DFT results

Formula, System, Functional, Remark, Ba 3d core-level binding energy shift relative to substitutional Ba on the Hf site in charge state -2 [eV]
monoclinic hafnium oxide, "Ba-S pair (Ba_{Hf}–S_{O}), charge +2, on the O site with 3 Hf at 2.04 to 2.14 Å, atom: Ba with 9 O at 2.34 to 3.15 Å and 1 S at 3.14 Å, part of the defect", HSE06 ΔSCF on r2SCAN geometries, "such values missed their lab check, which had only other elements", 2.73